Computed values

According to PBEsol ΔSCF on r2SCAN+rVV10 geometries, a C atom (in C2H6AlO; bonded to 3 H and C) of the adsorbed product of the step O-AlEt2* + H2O → O-AlEt(OH)* + C2H6 (earlier: AlEt3 monomer binds at O-H and loses Et as C2H6) on La$_2$O$_3$(0001) (hexagonal, hydroxylated, 10.0 OH/nm²) (coverage 0.83 per nm²) (remark: not checked against measurements; one of several forms of this termination; the surface is metastable, as it has a lower form; the product may have lower forms; a little less sure, as it converged slowly) has a C 1s CLS (zero at C attached to 3 H and C in gas-phase AlEt3) of -1.35 eV.

At the r2SCAN on HSE06 geometries level, the Al-Zr pair (Al$_\text{Y}$–Zr$_\text{Y}$) in cubic Y$_2$O$_3$ (Ia$\bar{3}$, cubic) (charge 0, spin 1/2, on the Y site with 6 O at a mean 2.28 Å and the Y site with 6 O at a mean 2.28 Å, about C1 symmetry, nucleus: Y with 6 O at 2.22 to 2.46 Å, 3.79 Å from the atom with the most spin) shows a Voronoi spin population of the atom of 0.182 electrons.

According to optB88-vdW//rev-vdW-DF2, the surface step Ni(CO)$_4$(ads) → Ni(CO)$_3$(ads) + CO(ads) on Al/Ni-terminated NiAl(110) with a preadsorbed H coverage of 10.7 nm⁻² (0.94 nm² cell) (remark: the same calculation in rev-vdW-DF2 missed its lab check on clean surfaces' barriers; the saddle has no imaginary mode on a rigid slab; the layer rearranges into a higher form than its reference, and a lower one may exist; the clean surface was searched harder than the layer; the clean surface's value is doubtful) has a coverage-induced shift of the transition-state energy from its clean-surface value, both relative to the gas phase of 1.26 eV.

At the DD-PBE0 on HSE06 geometries level, Ca on Ga's site next to Fe on Ga's site in wurtzite GaN (P63mc) (charge 0, spin 2, about Cs symmetry, nucleus: Ga with 4 N at 1.94 to 1.98 Å, 3.17 Å from the atom with the most spin) (remark: the isotropic part lacks core polarization) shows a ⁶⁹Ga isotropic hyperfine coupling of 9.79 MHz and an axial hyperfine coupling constant b of ⁶⁹Ga (with A∥ = a + 2b) of 1.20 MHz.

At the DFT-r2SCAN level, an O atom (bonded to 1 In and 2 Ga at 1.84 to 2.10 Å) in amorphous 1:3:2 indium-gallium-zinc oxide (defect-free, quenched sample 8) (remark: such values missed their lab check; a learned potential made the glass) shows a C_Q (e²qQ/h) of ¹⁷O of 5.49 MHz and an asymmetry η$_Q$ of the quadrupole coupling tensor of 0.41.

At the HISS level, interstitial Si near the interface of SiO2 on Si(001) (model 3) (0.2 Å into the amorphous SiO2 from interface 1, bonded to 2 O + 2 Si at charge +2, bonded to 1 O + 2 Si at charge 0) (remark: one site in one model; the defect moves or rebonds away from this site; its depth differs with its charge; the same calculation in HSE06 missed its lab check) shows a Hubbard U of the defect level, U_eff, with q = +1 as the middle charge state of 0.92 eV.

According to LAK on r2SCAN geometries, an H atom (neighbours Ga at 1.51 Å (which has 3 O), In at 2.17 Å (6 O); nearest O at 2.13 and 2.40 Å) at an O vacancy with one H 3.3 Å away (charge 0; as H on metal; the missing O was bonded to 3 Ga; the metals nearest to the vacant site are Ga at 1.4 Å, Ga at 1.8 Å, Ga at 2.2 Å, Ga at 3.2 Å and Ga at 3.6 Å) in amorphous InGaO_x (In/Ga = 1/5) (remark: a learned potential made the glass; this form is never the stable one in HSE06) has a l = 0 component of the spin population in the atom's PAW augmentation sphere of 0.002 electrons.

At the HSE06 on r2SCAN+rVV10 geometries level, La-doped m-Hf$_{0.25}$Zr$_{0.75}$O$_2$ (P21/c), 12.5 cat% La, with 3.12% compensating O vacancies (stress-free, one quasi-random Zr21Hf7La4O62 cell) (remark: not checked against measurements) shows a theoretical band gap (counting any defect levels) of 5.12 eV.

According to RPBE//rev-vdW-DF2, the reaction Ti(N(CH3)2)2Cl2* → Ti(N(CH3)2)2Cl* + Cl* on Si-terminated C54-TiSi2(111) precovered with 13.9 H per nm² (1.36 nm² cell) (remark: the surface itself rearranges; may include a further rebuilding of the surface; it binds differently on the clean surface) has a coverage-induced shift of the transition-state energy from its clean-surface value, both relative to the gas phase of 0.71 eV.

At the ωB97X-D3(BJ) level, the gas-phase protonolysis TS for TaHCl$_4$ + H$_2$ → TaH$_2$Cl$_3$ + HCl (singlet path) shows a magnitude of ν$_{imag}$ of 344 cm^-1, a r(Ta–H) for the extra bond linking the two reactants of 2.24 Å, a Ta-H MBO (additional reactant–reactant bond) of 0.13 and a Σq_Hirshfeld (atoms of reactant 1) of -0.02 e.

At the r2SCAN+rVV10 level, the band of the scissor of NH2 bonded to Si (2 modes per cell) at the reacting site after the step N-H* + SiPh(OMe)3 → N-SiPh(OMe)2* + MeOH on β-Si3N4(0001) with 6.0 NH2 and 6.0 NH per nm² (1.5 nm² cell) (remark: not checked against measurements; the product may have lower forms) shows an IR band intensity per simulation cell (electric field along the surface normal) of 29 km/mol.

According to r2SCAN molecular dynamics, the recoil ejection of H from the surface of HF-modified (5.5 nm⁻²) reconstructed a-SiO$_2$ surface with free OH (kick along the outward normal to the H atom and not to its ligands, which has 1 H-F bond to the surface or its ligands and lies 2.42 Å below the highest atom, 1.45 nm² cell at 0 K, one trajectory after a recoil of 6.378 eV, the departing fragment being the kicked atoms with any ligands that hung on them, less any that have broken away) (remark: a learned potential made the glass) has a restoring force on the departing fragment at 35.71 fs of 0.13 eV/Å.